Calculated properties

Y$_3$Sb$_5$O$_{12}$ (space group I$\bar{4}$3m) by r2SCAN -> field gradient Vzz (Y) -12.1 ×10²¹ V/m², field gradient's asymmetry (Y) 0.00
Na$_2$SrPaS$_4$ (space group I$\bar{4}$m2) by r2SCAN+rVV10 -> field gradient Vzz (Sr) 2.47 ×10²¹ V/m², field gradient's asymmetry (Sr) 0.00, quadrupole coupling size (Sr) 18.2 MHz, highest NQR line (Sr) 3.04 MHz
LaScNi2 (space group Amm2) by r2SCAN -> elastic constant (C11) 107 GPa, elastic constant (C12) 61.0 GPa, elastic constant (C13) 67.7 GPa, elastic constant (C22) 91.2 GPa, elastic constant (C23) 50.4 GPa, elastic constant (C33) 99.1 GPa
V2CuAu (space group P4mm) by r2SCAN -> permittivity at 633 nm (ε1) 7.3, permittivity at 633 nm (ε2) 35